First-principles data

## Ti2FeCo in P4/mmm
DFT-r2SCAN results
interband ε2 at 0.5 eV: 27
interband ε2 at 0.75 eV: 14
interband ε2 at 1 eV: 15
interband ε2 at 1.25 eV: 19
interband ε2 at 1.5 eV: 23
interband ε2 at 2 eV: 24

## Au4Sb in I4/m
DFT-r2SCAN results
interband ε2 at 3 eV: 10
interband ε2 at 5 eV: 5.8

## VNiB2 in Pnma
DFT-r2SCAN results
interband ε2 at 0.5 eV: 87
interband ε2 at 0.75 eV: 58
interband ε2 at 1 eV: 47
interband ε2 at 1.25 eV: 39
interband ε2 at 1.5 eV: 30
interband ε2 at 2 eV: 18

## La2Rh4Ga3Ge in P-4m2
DFT-r2SCAN results
interband ε2 at 0.5 eV: 49
interband ε2 at 0.75 eV: 50
interband ε2 at 1 eV: 46
interband ε2 at 1.25 eV: 35
interband ε2 at 1.5 eV: 20
interband ε2 at 2 eV: 19

## CaCu4Si3 in P4/mmm
DFT-r2SCAN results
interband ε2 at 3 eV: 5.7
interband ε2 at 5 eV: 7.6

## Tl2Sn3Se6 in C2/m
r²SCAN+rVV10 results
interband ε2 at 0.5 eV: 17
interband ε2 at 0.75 eV: 8.3
interband ε2 at 1 eV: 2.4
interband ε2 at 1.25 eV: 2.8
interband ε2 at 1.5 eV: 5.4
interband ε2 at 2 eV: 6.8

## Cu2ScSb2O4Se2 in I4/mmm
r²SCAN+rVV10 results
interband ε2 at 3 eV: 6.6
interband ε2 at 5 eV: 7.0

## Y2Zn2Sn in P4/mbm
DFT-r2SCAN results
interband ε2 at 0.5 eV: 26
interband ε2 at 0.75 eV: 22
interband ε2 at 1 eV: 34
interband ε2 at 1.25 eV: 36
interband ε2 at 1.5 eV: 24
interband ε2 at 2 eV: 23

## La4GeSb2Se in P2/m
r²SCAN+rVV10 results
interband ε2 at 0.5 eV: 25
interband ε2 at 0.75 eV: 16
interband ε2 at 1 eV: 12
interband ε2 at 1.25 eV: 11
interband ε2 at 1.5 eV: 11
interband ε2 at 2 eV: 8.1

## Ho7Co4InGe12 in P4/m
DFT-r2SCAN results
interband ε2 at 3 eV: 17
interband ε2 at 5 eV: 12

## Ca3Pt7Ga2 in R-3m
DFT-r2SCAN results
interband ε2 at 3 eV: 9.8
interband ε2 at 5 eV: 5.1

## RhPdIn2 in P4/mmm
DFT-r2SCAN results
interband ε2 at 3 eV: 9.2
interband ε2 at 5 eV: 8.8

## Zr4AgAuN2 in Amm2
DFT-r2SCAN results
interband ε2 at 0.5 eV: 47
interband ε2 at 0.75 eV: 38
interband ε2 at 1 eV: 31
interband ε2 at 1.25 eV: 34
interband ε2 at 1.5 eV: 31
interband ε2 at 2 eV: 19

## Cs2Mo3As3 in P-6m2
r²SCAN+rVV10 results
interband ε2 at 0.5 eV: 6.4
interband ε2 at 0.75 eV: 2.4
interband ε2 at 1 eV: 2.6
interband ε2 at 1.25 eV: 6.6
interband ε2 at 1.5 eV: 6.7
interband ε2 at 2 eV: 12

## BaIrBi3 in Pmn21
r²SCAN+rVV10 results
interband ε2 at 3 eV: 15
interband ε2 at 5 eV: 7.9

## CaCu6Ga12 in R-3m
DFT-r2SCAN results
interband ε2 at 0.5 eV: 174
interband ε2 at 0.75 eV: 104
interband ε2 at 1 eV: 82
interband ε2 at 1.25 eV: 71
interband ε2 at 1.5 eV: 54
interband ε2 at 2 eV: 29